Computed values

| Formula | Space group | Functional | Result |
|---|---|---|---|
| RaZnPH | P3m1 | r2SCAN shifted to the HSE06 gap | RI (long-wavelength limit) 2.84; electronic dielectric constant 8.09; real part of the complex refractive index at 589 nm 3.33; birefringence in the long-wavelength limit 0.290; birefringence at 589 nm 0.542; lowest photon energy with direct absorption coefficient α_dir ≥ 1 μm⁻¹ 2.30 eV |
| MnNpCl5 | C2/c | r2SCAN+U+rVV10 shifted to the HSE06 gap | RI (long-wavelength limit) 1.71; electronic dielectric constant 2.92; real part of the complex refractive index at 589 nm 1.74; birefringence in the long-wavelength limit 0.040; birefringence at 589 nm 0.051; constringence 32 |
| RbTl2ZnCl5 | I4/mcm | r2SCAN+rVV10 shifted to the HSE06 gap | RI (long-wavelength limit) 1.93; electronic dielectric constant 3.72; real part of the complex refractive index at 589 nm 1.98; birefringence in the long-wavelength limit 0.034; birefringence at 589 nm 0.042; constringence 24 |
| Mg3BiSb | P21/m | r2SCAN+rVV10 shifted to the HSE06 gap | RI (long-wavelength limit) 3.22; electronic dielectric constant 10.3; real part of the complex refractive index at 589 nm 4.04; birefringence in the long-wavelength limit 0.090; birefringence at 589 nm 0.329; lowest photon energy with direct absorption coefficient α_dir ≥ 1 μm⁻¹ 1.43 eV |
| Cs2KPb2Cl7 | I4/mmm | r2SCAN shifted to the HSE06 gap with spin–orbit coupling | RI (long-wavelength limit) 1.87; electronic dielectric constant 3.49; real part of the complex refractive index at 589 nm 2.06; birefringence in the long-wavelength limit 0.032; birefringence at 589 nm 0.150; lowest photon energy with direct absorption coefficient α_dir ≥ 1 μm⁻¹ 2.19 eV |
| CsRbCdPb | P21/m | r2SCAN shifted to the HSE06 gap | RI (long-wavelength limit) 3.38; electronic dielectric constant 11.4; real part of the complex refractive index at 589 nm 3.63; birefringence in the long-wavelength limit 0.742; birefringence at 589 nm 1.417; lowest photon energy with direct absorption coefficient α_dir ≥ 1 μm⁻¹ 0.79 eV |
| K2CuSbCl6 | P1 | r2SCAN+rVV10 shifted to the HSE06 gap | RI (long-wavelength limit) 1.93; electronic dielectric constant 3.73; real part of the complex refractive index at 589 nm 2.04; birefringence in the long-wavelength limit 0.142; birefringence at 589 nm 0.224; constringence 9.6 |
| Cs2PbCeSe4 | P2/m | r2SCAN+rVV10 shifted to the HSE06 gap | RI (long-wavelength limit) 2.57; electronic dielectric constant 6.59; real part of the complex refractive index at 589 nm 2.65; birefringence in the long-wavelength limit 0.345; birefringence at 589 nm 0.276; lowest photon energy with direct absorption coefficient α_dir ≥ 1 μm⁻¹ 1.56 eV |
| Rb3CeSc2S6 | C2/m | r2SCAN+rVV10 shifted to the HSE06 gap | RI (long-wavelength limit) 2.06; electronic dielectric constant 4.26; real part of the complex refractive index at 589 nm 2.13; birefringence in the long-wavelength limit 0.093; birefringence at 589 nm 0.114; lowest photon energy with direct absorption coefficient α_dir ≥ 1 μm⁻¹ 2.73 eV |
| CsTcF5 | Imma | r2SCAN shifted to the HSE06 gap | RI (long-wavelength limit) 1.53; electronic dielectric constant 2.34; real part of the complex refractive index at 589 nm 1.55; birefringence in the long-wavelength limit 0.034; birefringence at 589 nm 0.030; constringence 42 |
| C4H2N3O4Rb | P21/c | r2SCAN+rVV10 shifted to the HSE06 gap | RI (long-wavelength limit) 1.71; electronic dielectric constant 2.93; real part of the complex refractive index at 589 nm 1.74; birefringence in the long-wavelength limit 0.375; birefringence at 589 nm 0.405; constringence 34 |
| RbEu(SeO4)2 | C2/m | r2SCAN shifted to the HSE06 gap | RI (long-wavelength limit) 1.60; electronic dielectric constant 2.56; real part of the complex refractive index at 589 nm 1.62; birefringence in the long-wavelength limit 0.031; birefringence at 589 nm 0.034; constringence 31 |
| Ca2ScNbO6 | C2/m | r2SCAN shifted to the HSE06 gap | RI (long-wavelength limit) 2.06; electronic dielectric constant 4.24; real part of the complex refractive index at 589 nm 2.11; birefringence in the long-wavelength limit 0.021; birefringence at 589 nm 0.023; constringence 29 |
| C2H11N2O4P | P21/c | r2SCAN+rVV10 shifted to the HSE06 gap | RI (long-wavelength limit) 1.54; electronic dielectric constant 2.37; real part of the complex refractive index at 589 nm 1.55; birefringence in the long-wavelength limit 0.025; birefringence at 589 nm 0.026; constringence 81 |
| RbHgIrCl6 | P312 | r2SCAN+rVV10 shifted to the HSE06 gap | RI (long-wavelength limit) 1.89; electronic dielectric constant 3.55; real part of the complex refractive index at 589 nm 1.95; birefringence in the long-wavelength limit 0.112; birefringence at 589 nm 0.152; constringence 16 |
| Pb2CdO2IBr | Cm | r2SCAN shifted to the HSE06 gap with spin–orbit coupling | RI (long-wavelength limit) 2.35; electronic dielectric constant 5.50; real part of the complex refractive index at 589 nm 2.49; birefringence in the long-wavelength limit 0.133; birefringence at 589 nm 0.181; constringence 12 |